HSE06 predicts that Hf4Bi3Sb5 (space group Fmm2) has a HfSb2–HfBi2 mixing energy (P4/nmm endmembers as reference) of 3.890 meV atom⁻¹.
HSE06 gives Hf4Bi5Sb3 (space group Fmm2) a HfSb2–HfBi2 mixing energy (P4/nmm endmembers as reference) of 4.683 meV atom⁻¹.